DFT results

We ran DFT (PBEsol) on monoclinic GeSi2O6 (C2, monoclinic) and found that its mean distance from the Ge site to its 4 nearest neighbours is 1.740 Å.
When monoclinic Ge2Si3C5 (Cm, monoclinic) is calculated with DFT (PBE), the mean distance from the Ge site to its 4 nearest neighbours is 1.980 Å.
When monoclinic GeSi3O8 (C2, monoclinic) is calculated with DFT (PBEsol), the mean distance from the Ge site to its 4 nearest neighbours is 1.742 Å.
We ran DFT (PBE) on monoclinic GeSi11 (Cm, monoclinic) and found that its mean distance from the Ge site to its 4 nearest neighbours is 2.408 Å.
We ran DFT (PBE) on monoclinic Mg3CdGe4O8 (Pm, monoclinic) and found that its mean distance from the Ge site to its 4 nearest neighbours is 2.187 Å.